Computed values

Calculations on the (110) surface plane of MgRuNiAl (space group F4̄3m) (thickness t = 8.4 Å) with MVS (remark: doubtful) yield a density of states within about 0.2 eV of the Fermi energy of 0.728 states/eV per atom.

With WC, we obtain for a (101̄0)-oriented film of SrLa₂Cu₆ (~13 Å thick ({11-20} of the parent hexagonal lattice), outermost Cu replaced by Li) a density of states within about 0.2 eV of the Fermi energy of 0.939 states/eV per atom and a largest atomic spin magnetic moment of 0.012 μB.

With HSE06 hybrid DFT, we obtain for the (110) surface plane of Mg₃Ir₂Ag (space group P4/mmm) (thickness t = 11.2 Å) (remark: doubtful) a density of states within about 0.2 eV of the Fermi energy of 0.267 states/eV per atom.

With BEEF-vdW, we obtain for the (100) surface of Ti5WZn2 (space group I4/mmm) (4.5 Å film) a density of states within about 0.2 eV of the Fermi energy of 1.519 states/eV per atom.

Calculations on SrAu₂Ge₂ (space group P4/nmm) with HSE12s yield a density of states within about 0.2 eV of the Fermi energy of 0.371 states/eV per atom.

Calculations on the (100) surface of ScHfIr2 (space group I4/mmm) (4.4 Å film) with r2SCAN meta-GGA yield a density of states within about 0.2 eV of the Fermi energy of 0.623 states/eV per atom.

With DFT (PBEsol), we obtain for the (110) surface plane of Pd₅Sn (space group Cmme) (thickness t = 4.5 Å) a density of states within about 0.2 eV of the Fermi energy of 1.064 states/eV per atom.

With r2SCAN+D3(BJ), we obtain for the (010) surface plane of Sr₂AgGe₂ (space group C2/m) (thickness t = 9.3 Å) a density of states within about 0.2 eV of the Fermi energy of 0.506 states/eV per atom.

Calculations on the (010) surface plane of Ru₃Pt₂Ni (space group Cm) (thickness t = 5.4 Å) with HSE03 yield a density of states within about 0.2 eV of the Fermi energy of 0.719 states/eV per atom, a degree of spin polarisation around EF of 9.37 % and a largest atomic spin magnetic moment of 1.845 μB.

Calculations on In2Ga2BAs5 (space group R3m) with v2-sregTM yield a density of states within about 0.2 eV of the Fermi energy of 0.033 states/eV per atom.

With WC, we obtain for the (110) surface of SnPtGe (space group F-43m) (6.6 Å film) (remark: doubtful) a density of states within about 0.2 eV of the Fermi energy of 0.530 states/eV per atom.

Calculations on a (10-10) film of Mg3Ir2PdIn3 (about 13 Å thick (on the ordered crystal's own axes), with Al for the outermost In) with DFT-LDA yield a density of states within about 0.2 eV of the Fermi energy of 0.413 states/eV per atom.

With DFT-LDA, we obtain for Ca₅Mg₄Al (space group P4/mmm) a density of states within about 0.2 eV of the Fermi energy of 0.815 states/eV per atom.

Calculations on the (110) surface plane of SrRhAuGa₂ (space group P4/nmm) (thickness t = 6.5 Å) with HSE06 hybrid DFT yield a density of states within about 0.2 eV of the Fermi energy of 0.369 states/eV per atom.

With HSE06 hybrid DFT, we obtain for RhCoPt2 (space group R-3m) a density of states within about 0.2 eV of the Fermi energy of 0.582 states/eV per atom and a largest atomic spin magnetic moment of 2.307 μB.

Calculations on the (100) surface plane of MgY₂Ga₂ (space group P4/mbm) (thickness t = 14.6 Å) with HSE06 hybrid DFT yield a density of states within about 0.2 eV of the Fermi energy of 0.582 states/eV per atom.